DFT results

| Compound | Space group | Theory | Incompressibility [GPa] |
|---|---|---|---|
| monoclinic HgCd2O3 | No. 12 | r²SCAN | 73 |
| cubic Ba3GaO | No. 221 | r²SCAN | 36 |